ωB97X-D3(BJ) predicts that gaseous MnCp(CO)(NH3)⁻ (quartet, in loosely held pieces, anion of: ammine(carbonyl)(cyclopentadienyl)manganese) has a shortest Mn–C distance of 1.777 Å and a Mn–N distance of 4.009 Å.